First-principles data

## spinel ZnGa2O4 (space group Fd-3m), (110) surface
DFT-r2SCAN results
γ_surf: 1.74 J m-2